DFT results

## Bi2MgSnSeS4 (space group P3m1)
DFT (r2SCAN) results
G: 16 GPa
E: 42 GPa

## VSbO₄ (space group No. 109)
r2SCANh results
maximum local magnetic moment: 1.53 μB
saturation magnetization: 0.36 T
FM stabilisation energy against the most favourable competing order: 2 meV per magnetic atom